InAl5AsSb5 (space group P3m1)
functional: HSE06
calculated smallest direct gap: 1.158 eV

tetragonal ordered Hf$_{0.5}$Zr$_{0.5}$RhAs (space group P$\bar{4}$m2, no. 115)
functional: BEEF-vdW
calculated smallest direct gap: 0.678 eV

monoclinic ordered Mg$_{0.25}$Cd$_{0.25}$Hg$_{0.25}$Zn$_{0.25}$Se (space group Pm, no. 6)
functional: evGW0@r²SCAN
calculated smallest direct gap: 1.750 eV

rhombohedral NaCaTeI (space group R3m, no. 160)
functional: HSE06
calculated smallest direct gap: 3.421 eV